Calculated properties

PW6B95-D3(BJ)//ωB97X-D3(BJ) gives the reactant complex of the gas-phase reaction CH3C(O)OH + Si(CH3)(OSiH3)3 → CH4 + Si(OSiH3)3(OC(O)(CH3)) (singlet; second reactant: a molecular model of a methyl; surface modeled: a low-k organosilicate) (remark: not checked against measurements) an enthalpy at 298 K relative to the separated reactants of -28.0 kJ/mol. r²SCAN gives an In atom (bonded to 5 O; to 6 O without the defect; 2.04 Å from the defect) at an O vacancy holding one H (charge -1; as H on metal; the missing O was bonded to 1 In and 2 Ga; nearest metals Ga at 1.7 Å, Ga at 1.9 Å, In at 2.0 Å, In at 3.2 Å and Ga at 3.2 Å) in amorphous ternary oxide containing indium and gallium in a mole ratio of 3 to 1 (remark: not checked against measurements; a learned potential made the glass; it may ionize in a larger cell; metals trap two of the electrons, and in HSE06 such forms are almost never as stable as charge +1; without the cell's charged background, about 0.2 eV higher per unit of positive charge; with the core hole its sign may differ) an initial-state In 1s binding-energy shift (relative to its element's mean in the defect-free film) of -0.43 eV and an initial-state In 1s binding-energy shift (relative to the same atom without the defect) of 0.09 eV. r²SCAN gives N at the (10-12)[1-210] symmetric tilt grain boundary in hcp Ru (1.46 solute atoms per nm²) (remark: this method missed its lab check) a segregation energy from its most stable site in bulk Ru (negative if bound) (most stable site) of -1.08 eV. ωB97M-V/C-PCM//B3LYP-D4 gives the aqueous cleavage of the Si-F bond of Si(OSiH3)(OH)2-F (a cluster model of fluorinated SiO2) by water (associative reaction in pure water with 3 more waters included explicitly) (remark: this method missed its lab check; the change with temperature is unreliable) a log10 of the Eyring rate per bond in s⁻¹ (80 °C, in pure water) of -0.2 and a log10 of the Eyring rate per bond in s⁻¹ (160 °C, in pure water) of 0.5. LAK on r2SCAN geometries predicts that a Ga atom (bonded to 4 O; 3.97 Å from the defect) at an O vacancy (charge +2; the missing O was bonded to 1 In and 3 Ga; nearest metals In at 2.0 Å, Ga at 2.2 Å, Ga at 2.4 Å, Ga at 2.8 Å and Ga at 3.3 Å) in amorphous In-Ga oxide (In:Ga = 1:5) (remark: such values missed their lab check; a learned potential made the glass; includes a lasting rearrangement of the glass) has a quadrupole coupling C_Q of ⁷¹Ga of 26.0 MHz. r2SCAN+rVV10//rev-vdW-DF2 gives cyclo[CCCH2CHCHCHCHCH2] adsorbed on Al/Ir-terminated IrAl(110) (remark: the same calculation in rev-vdW-DF2 missed its lab check) a formation energy (against CH4(g) and H2(g)) of 8.16 eV. B2GP-PLYP-D3(BJ)//ωB97X-D3(BJ) gives the gas-phase dissociative electron attachment e⁻ + i-C3F7 → CF3CCF3 + F⁻ (parent molecule: heptafluoroisopropyl radical) (remark: not checked against measurements) a thermochemical threshold energy at 0 K of 1.72 eV. GGA-PBEsol predicts that BaAu2In2 (Pnma) (r2SCAN structure, axes b < a < c) has a ballistic conductance per area (across the (001) plane) of 0.299 ×10¹⁵ S/m², a ballistic conductance per area (across the (100) plane) of 0.332 ×10¹⁵ S/m², a ballistic conductance per area (across the (010) plane) of 0.469 ×10¹⁵ S/m², a ballistic conductance per area (across the (110) plane) of 0.453 ×10¹⁵ S/m², a ballistic conductance per area (across the (101) plane) of 0.332 ×10¹⁵ S/m² and a ballistic conductance per area (across the (011) plane) of 0.455 ×10¹⁵ S/m².